Simulation summary

Formula  Space group  Case  Functional  Remark  ω_max(Γ) [cm-1]
TiCoIrSn  I-4m2  -  r2SCAN meta-GGA  without LO-TO splitting  278
SnSi3O8  P-4  -  DFT (PBEsol)  without LO-TO splitting  1101
Ca2CdO3  P-3m1, No. 164  fixed Ca2MgO3 cell  DFT (PBEsol)  without LO-TO splitting  549
B2PAs  P-4m2, No. 115  under an applied pressure of 12 GPa  DFT (PBEsol)  without LO-TO splitting  812
VPd2Zn  P4/mmm, No. 123  -  DFT-LDA  without LO-TO splitting  285
AcScTeO6  P312, No. 149  -  HSE06 hybrid DFT  without LO-TO splitting  720
LaGe5  Immm  -  DFT (PBEsol)  without LO-TO splitting  213
VPt3  Pm-3m  +2% uniaxial strain along [111]  vdW-DF-cx  without LO-TO splitting  190